DFT results

At the HSE level, Y3NbO7 (Cmcm, orthorhombic) shows a polycrystalline transverse sound velocity of 4.003 km/s and a Debye temperature (elastic) of 563.3 K.
At the GGA-PBEsol level, gamma-magnesium hydride (Pbcn, orthorhombic) (started as Pbcn) shows a polycrystalline transverse sound velocity of 4.684 km/s and a Debye temperature (elastic) of 721.6 K.
According to PET-OMat-S (machine-learned potential), Sc4Ti4Si3Ge (I4mm, tetragonal) has a polycrystalline transverse sound velocity of 3.569 km/s and a Debye temperature (elastic) of 449.1 K.
According to MACE-MPA-0 (machine-learned potential), Hf2FePd9 (P-3m1, trigonal) (remark: not the ground state) has a polycrystalline transverse sound velocity of 2.629 km/s and a Debye temperature (elastic) of 348.3 K.
According to HSE, InAl3AsSb3 (R3m) has a polycrystalline transverse sound velocity of 2.650 km/s and a Debye temperature (elastic) of 285.6 K.
According to GGA-PBEsol, Rb2NaInBr4 (P2/m, monoclinic) has a polycrystalline transverse sound velocity of 1.406 km/s and a Debye temperature (elastic) of 143.0 K.
At the GGA-PBEsol level, FeCo4Mn (P3m1) shows a polycrystalline transverse sound velocity of 3.546 km/s and a Debye temperature (elastic) of 540.6 K.
According to GGA-PBEsol, SrCaRu2P2 (Imma, orthorhombic) has a polycrystalline transverse sound velocity of 2.698 km/s and a Debye temperature (elastic) of 315.9 K.
At the GGA-PBEsol level, In2GaAl3P6 (P31m, trigonal) shows a polycrystalline transverse sound velocity of 3.362 km/s and a Debye temperature (elastic) of 398.7 K.
At the PET-OMAD-S (machine-learned potential) level, Mg2Hg4Se5S (Cm) shows a polycrystalline transverse sound velocity of 1.405 km/s and a Debye temperature (elastic) of 157.1 K.
At the PET-OMAD-S (machine-learned potential) level, Ag2Zn2In2TeSe5 (P1, triclinic) shows a polycrystalline transverse sound velocity of 1.735 km/s and a Debye temperature (elastic) of 194.8 K.
At the HSE level, SrNa2SiS3Se (Cm) shows a polycrystalline transverse sound velocity of 2.446 km/s and a Debye temperature (elastic) of 281.3 K.